First-principles data

1. Si substituting for In near the a-HfO2/a-In2O3 interface, d_int = 3.1 Å (in a-In2O3, from interface #1): TASK (remark: one site in one model; the glass itself may hold the carrier; includes a wider rearrangement of the stack; the same calculation in HSE06 missed its lab check) (+3/+1) charge transition level above the VBM of amorphous In2O3 0.42 eV